Cr6 Hf1 N8 Zr1 [#69]; SevenNet-0 (machine-learned potential) (remark: not the ground state; without LO-TO splitting); highest-frequency Γ mode without LO–TO splitting: 628 cm⁻¹